DFT (r2SCAN) predicts that Zn substitution for Cu at the (112)[1-10] symmetric tilt GB in CuAl2 (θ phase) (substituting for Cu 0.2 Å from the boundary plane, one solute atom per 0.83 nm²) (remark: not checked against measurements) has a ΔE_seg from a substitutional site in bulk CuAl2 (negative = attractive) of 0.08 eV. r2SCAN ΔSCF on r2SCAN+rVV10 geometries predicts that an O atom (in C9H9O3Ru; bonded to C; O-C 1.14 Å) of the adsorbed product of the step Ru(dmbd)(CO)3 → C9H9O3Ru* + H* (Ru(dmbd)(CO)3 dissociates at a C-H bond of one of the diene's methyls; dmbd = 2,3-dimethylbutadiene) on Pt(111), with a quarter layer of O in fcc hollows (2×2) (coverage 0.94 per nm²) (remark: not checked against measurements; the program warned about the relaxation's electronic state; the product may have lower forms) has an O 1s binding energy plus the adsorbate-free surface's work function, minus the 1s binding energy of O bonded to C in gas-phase Ru(dmbd)(CO)3 of -0.65 eV, an initial-state part of the O 1s shift (relative to O bonded to C in gaseous Ru(dmbd)(CO)3, after adding the adsorbate-free surface's work function) of 1.30 eV and a final-state (screening) part of the O 1s shift (relative to O bonded to C in gaseous Ru(dmbd)(CO)3, after adding the adsorbate-free surface's work function) of -1.95 eV. B3LYP-D4/C-PCM predicts that the third transition state in the aqueous cleavage of the In-O bond of In(OH)2(H2O)-OGa(OH)2(H2O) (a cluster model of an oxide of In, Ga, Zn or Sn, such as IGZO or ITO) by H2O2 (keeping its O-O bond) (3 further explicit waters, etchant at 1 mol/L, a path on which the metal first binds the new group; at this point: In-O breaks) has an indium–oxygen separation along the bond to the leaving group of 2.853 angstrom and an imaginary frequency magnitude of 70 1/cm. r2SCAN+rVV10 on r2SCAN geometries predicts that an interstitial metal atom, Ag, in a-SiN:H with hydrogen concentration of 20 at.% (charge +1, mean over cells) (remark: not checked against measurements; the glass is a bond-switching model; the guest binds to a flaw of the glass in some cells) has a ΔE‡ for 10 Å migration from the lowest-energy site of 1.14 eV. DFT (PBEsol) gives Ti replacing Co at the Σ11 (113)[1-10] STGB in fluorite-structure CoSi2 (one solute atom per 0.94 nm²) (remark: not checked against measurements; the solute relaxes over 1 Å off that site) a segregation energy from its most stable form, off the lattice sites beside an empty Co site, in bulk CoSi2 (negative if bound) (most stable site) of -1.20 eV. ωB97M-V//r2SCAN+rVV10 predicts that the etch reaction MnCl2(s) + 2 PEt3(g) → MnCl2(PEt3)2(g) of bulk solid MnCl2 in R-3m (remark: only r2SCAN+rVV10 has a lab check's verdict) has an energy change of the overall reaction per etched atom of 0.06 eV. ωB97M-V//r2SCAN+rVV10 predicts that the ligand transfer F* + BCl3 → Cl* + BFCl2, which hands Cl to a top Sc atom (originally bonded to 5 F; already with 1 Cl in place of as many F) on fivefold site on the (100) surface of ScF3 (1.62 nm² cell) (remark: not checked against measurements; other bonds change too) has a ΔE_rxn (separated reactants → adsorbed products, before desorption) of -0.64 eV. r2SCAN-D4//ωB97X-D3(BJ) predicts that the gas-phase silylation reaction Sn(CH3)4 + Si2H6 → Sn(SiH3)(CH3)3 + SiH3CH3 (remark: not checked against measurements) has an enthalpy change from reactants to products at 298 K of -37.6 kJ/mol. DFT (PBEsol) gives the band of the antisymmetric C-H stretch of CH3 bonded to Al (4 modes per cell) at the reacting site after the step O-SiMe3* + AlMe3 → O-AlMe2* + SiMe4 (earlier: SiMe3(NMe2) binds at O-H and loses NMe2 as HNMe2) on hydroxyl-covered (0001) face of alpha-Al2O3 with 15.3 bridged OH groups/nm² (1.4 nm² cell) (remark: not checked against measurements; the product may have lower forms) an IR intensity per cell with the field normal to the surface of 20 km/mol. HSE06 on r2SCAN+rVV10 geometries gives wurtzite GaN co-doped with Sr (8.33% of cation sites) and Ge (8.33% of cation sites) (stress-free, one quasi-random Ga40Sr4Ge4N48 cell, lowest unconstrained path found for polarization reversal in 48 formula units) a calculated band gap (at the transition state) of 2.38 eV. LAK on r2SCAN geometries gives a Ga atom (with a share of the trapped electrons; neighbours O at 1.83, 1.89 and 1.90 Å; nearest metal Ga at 2.47 Å; 1.27 Å from the defect) at an O vacancy with one H 3.5 Å away (charge -1; as H on metal; the missing O was bonded to 2 Ga and 1 Zn; the metals nearest to the vacant site are Ga at 1.3 Å, Ga at 1.8 Å, Zn at 2.1 Å, Ga at 3.2 Å and Ga at 3.5 Å) in amorphous Ga-Zn oxide (Ga:Zn = 2:1) (remark: such values missed their lab check; a learned potential made the glass; metals trap two of the electrons) a ⁷¹Ga quadrupolar coupling constant C_Q of 19.2 MHz and a ηQ of 0.25. r2SCAN ΔSCF gives an O atom (of a hydroxyl; neighbours In at 2.14 Å (which has 6 O), In at 2.20 Å (5 O), In at 2.39 Å (6 O); H at 0.974 Å; 0.97 Å from the defect) at an O vacancy holding two H (charge +2; as one H on metal and a hydroxyl; the missing O was bonded to 2 In and 1 Ga; nearest metals Ga at 1.8 Å, In at 2.0 Å, In at 2.3 Å, In at 3.2 Å and In at 3.5 Å) in a-InGaZnO (In:Ga:Zn = 10:1:1) (remark: a learned potential made the glass; without the cell's charged background, about 0.2 eV higher per unit of positive charge) an oxygen 1s core-level binding energy minus its mean value in the film without defects of 1.81 eV. DFT (r2SCAN) predicts that a Ga atom (bonded to 5 O; 3.82 Å from the defect) at interstitial H (charge -1; as a hydroxyl; nearest metals Ga at 2.4 Å, Ga at 2.4 Å, Ga at 2.9 Å, Ga at 3.3 Å and Ga at 3.4 Å) in glassy Ga2O3 (remark: not checked against measurements; a learned potential made the glass; metals trap two of the electrons; includes a lasting rearrangement of the glass; without the cell's charged background, about 0.2 eV higher per unit of positive charge; with the core hole its sign may differ) has an initial-state ΔBE(Ga 1s) vs. the Ga mean in the defect-free film of 0.06 eV and an initial-state Ga 1s core-level binding energy shift relative to the same atom in the defect-free structure of -0.15 eV. transition-state theory with Eckart tunneling on ωB97M-V//ωB97X-D3(BJ) predicts that the gas-phase oxidative addition CoCl2 + CH4 → CoH(CH3)Cl2 (remark: this method missed its lab check on rates; needs a change of spin, so may be far slower; may be far slower at low pressure) has a log_10(k∞/cm³ molecule⁻¹ s⁻¹) at 100 °C on the doublet surface of -46.6, a log_10(k∞/cm³ molecule⁻¹ s⁻¹) at 200 °C on the doublet surface of -39.2, a log_10(k∞/cm³ molecule⁻¹ s⁻¹) at 300 °C on the doublet surface of -34.4 and a log_10(k∞/cm³ molecule⁻¹ s⁻¹) at 400 °C on the doublet surface of -31.0. LAK on r2SCAN geometries predicts that the metal atom (of those within 4 Å) whose 1s level changes most at an O vacancy (charge +2) in a-InGaZnO (In:Ga:Zn = 1:3:6) (remark: such values missed their lab check; a learned potential made the glass; some sites aren't minima in HSE06; some sites include a lasting rearrangement of the glass) has an average absolute value of e²qQ/h (C_Q) for ⁶⁷Zn at 24 such sites occupied by zinc of 45.1 MHz, a ⁶⁷Zn NMR quadrupolar coupling magnitude abs(C_Q), lowest of 24 Zn sites of 12.8 MHz, an upper end of the range of ⁶⁷Zn C_Q magnitudes across 24 sites occupied by zinc of 59.6 MHz, a 1σ scatter of absolute ⁶⁷Zn C_Q values over 24 sites occupied by Zn of 14.7 MHz, a size of the quadrupole coupling C_Q of ⁶⁷Zn, mean over the 17 sites where it's bonded to 3 O of 53.3 MHz and a size of the quadrupole coupling C_Q of ⁶⁷Zn, mean over the 7 sites where it's bonded to 4 O of 25.0 MHz. harmonic transition-state theory on rev-vdW-DF2 predicts that the elementary step SiH3Cl* → SiH3* + Cl* on the Ni/Si-terminated NiSi(111) surface precovered by 0.6 iPr-dad nm⁻² (1.54 nm² cell, iPr-dad: 1,4-diisopropyl-1,4-diazabutadiene) (remark: this method missed its lab check on clean surfaces' barriers; the saddle is mainly another motion than the bond's breaking; further bonds break past the saddle) has a log10 kb (s⁻¹ per site, unit coverages) at 300 °C of -1.7 and a log10 of the unblocked reaction probability per gas-surface encounter at 300 °C (no blocking by the layer) of -1.7. HSE06 on r2SCAN geometries gives an O atom (bonded to 2 Ga and 2 Zn; 3.11 Å from the defect) at interstitial H (charge -1; as H on metal; nearest metals Zn at 1.6 Å, Ga at 2.2 Å, Ga at 2.6 Å, Ga at 3.0 Å and Zn at 3.1 Å) in a-InGaZnO (In:Ga:Zn = 1:1:4) (remark: such values missed their lab check; a learned potential made the glass; usually not the lowest form at this charge; includes a lasting rearrangement of the glass) a ¹⁷O C_Q of -5.10 MHz. r2SCAN ΔSCF on r2SCAN+rVV10 geometries predicts that a C atom (bonded to H and 2 C, and to O of the surface) of intact adsorbed CpH on p(2×2)-O/Ir(111) (0.25 ML, fcc hollow) (coverage 0.98 per nm²) (remark: not checked against measurements; a bond of the surface opens) has a core-level C 1s binding-energy shift (relative to C bonded to H and 2 C in gaseous CpH, 1.35 and 1.50 Å from its heavy neighbours, after adding the adsorbate-free surface's work function) of 1.03 eV, an initial-state part of the C 1s shift (relative to C bonded to H and 2 C in gaseous CpH, 1.35 and 1.50 Å from its heavy neighbours, after adding the adsorbate-free surface's work function) of 3.10 eV and a final-state (screening) part of the C 1s shift (relative to C bonded to H and 2 C in gaseous CpH, 1.35 and 1.50 Å from its heavy neighbours, after adding the adsorbate-free surface's work function) of -2.07 eV. rev-vdW-DF2 gives an ordered monolayer of the alcohol C12H26O (R-OH → RO* + H*, R = dodecyl, H* on a surface anion) on bare rutile TiO2(110) (5.23 molecules per nm², 2 per cell) (remark: this kind of calculation missed its lab check; sensitive to the slab's thickness; not every molecule is bonded to the surface; protons moved, so the layer isn't quite the equation's product) a ML thickness (top atom of uncoated substrate to top atom of film, leaving out H) of 14.8 angstrom. DFT (r2SCAN) gives interstitial hydrogen in amorphous tin zinc oxide (Sn:Zn = 2:1) (charge +1, as a hydroxyl whose O is bonded to Zn at 1.99 Å, Sn at 2.09 Å, with the next O 1.7 Å from H) (remark: a learned potential made the glass; this method's wavenumbers just missed their lab check) a harmonic ν(O-H) of 3224 1/cm, an O–H distance of 0.991 angstrom and a H Bader charge of 0.62 e. DFT (r2SCAN) predicts that the 13 O atoms (those within 4 Å of the defect) at an O vacancy (charge 0; the missing O was bonded to 2 In and 1 Ga; nearest metals In at 1.9 Å, In at 2.1 Å, Ga at 2.1 Å, In at 3.4 Å and In at 3.5 Å) in amorphous In-Ga oxide (In:Ga = 3:1) (remark: not checked against measurements; a learned potential made the glass; it may ionize in a larger cell) has a mean initial-state O 1s core-level shift (CLS) in binding energy vs. the same atoms without the defect of 0.08 eV. hybrid DFT (HSE06) predicts that interstitial iridium (Ir_{i}) in β-Si3N4 (charge -2, spin 1/2, about C3h symmetry, nucleus: Si with 4 N at 1.73 to 1.75 Å, 3.09 Å from the atom with the most spin, mean of 6 alike) (remark: this charge is never the stable one; the isotropic part lacks core polarization) has an A_iso(²⁹Si) of 2.15 MHz and an anisotropic part b of the silicon-29 hyperfine interaction (where A∥ = a + 2b) of -0.34 MHz. RPBE//rev-vdW-DF2 gives the reaction Ru(Me-amd)2(CO)2* → Ru(Me-amd)(CO)2* + Me-amd* on Ru(0001) precovered with 10.1 H per nm² (1.59 nm² cell, Me-amd: N,N'-dimethylacetamidinate) (remark: the search may have missed a lower arrangement of the layer; the clean surface was searched harder than the layer; it binds differently on the clean surface) a transition-state energy relative to that on the clean surface, both referenced to the gas phase of 1.41 eV. HISS predicts that a Si vacancy with added H near the interface of SiO2 on Si0.75Ge0.25(001) strained to Si (0.9 Å into the Si0.75Ge0.25 from interface 1) (remark: one site in one model; the passivant doesn't stay bonded at the defect; the defect moves or rebonds away from this site; includes a wider rearrangement of the stack; the same calculation in HSE06 missed its lab check) has an energy of the +1/0 transition level relative to the valence-band edge of Si0.75Ge0.25 of 0.04 eV and an energy of the 0/-1 transition level relative to the valence-band edge of Si0.75Ge0.25 of 0.95 eV.